Task: estimate the HSE06@PBE result for Mg6Sb3As in R-3m (P = 1 GPa).
Answer: calculated smallest direct gap 0.837 eV

Task: estimate the MACE-MPA-0 (machine-learned potential) result for Mg3Cd2Zn3O8 in P3m1.
Answer: elastic constant C44 27.86 GPa

Q: What does GGA-PBE give for Zr2CoSn4 in Cmcm?
A: The lattice constant a is 4.227 Å, the lattice constant b is 33.45 Å and the lattice constant c is 4.230 Å.

Task: estimate the GGA-PBE result for Pb2CdTe3 in P-3m1.
Answer: formation energy -0.36 eV/atom